DFT results

With r2SCAN, we obtain for WO3 in P-421m (+1.5% shear strain between [110] and [001]) a mean distance to the nearest neighbour of 1.798 Å, a shortest distance from O to its first shell of neighbours of 1.776 Å and a longest distance from O to its first shell of neighbours of 2.014 Å.